DFT (r2SCAN) run on Gd1 Na1 Pb14 Te24 (P1), (1̄11)-oriented surface finished: surface energy σ = 0.21 J m-2
DFT (r2SCAN) run on CsTaN2 (I-42d), (301) surface (remark: may be polar) finished: surface energy σ = 1.55 J m-2
DFT (r2SCAN) run on Co1 Fe3 Ti4 (R3̄m), (011̄2)-oriented surface finished: surface energy σ = 2.52 J m-2
DFT (r2SCAN) run on B4 Hf2 N3 Sc3 (P6₃mc), (0001)-oriented surface finished: surface energy σ = 2.99 J m-2